{"formula": "PdSr2Ge2", "sg": "#12", "xc": "r²SCAN", "absorption cross section per unit volume of a small sphere in water from 400 to 700 nm [μm²/μm³]": 21, "absorption cross section per unit volume of a small sphere in water from 700 to 1350 nm [μm²/μm³]": 8.2}